With r²SCAN, we obtain for GaNiLa3 [C2/m, No. 12] a r2SCAN resistivity of a square wire of width 8 nm at 300 K, including any spin-orbit correction of 229.1 μΩ·cm, a Drude momentum relaxation time of electrons at 300 K in r2SCAN, with any spin-orbit coupling correction included of 3.6 fs, a r2SCAN Ziman electron-phonon resistivity at 77 K, SOC-corrected where applicable of 61.65 μΩ·cm, a r2SCAN plasma energy including any spin-orbit correction of 2.23 eV, a relative increase in electron-phonon resistivity with temperature at 300 K in r²SCAN (spin-orbit correction included, if any) of 0.340 % per K and a ρ_max/ρ_min over crystal directions of 1.70.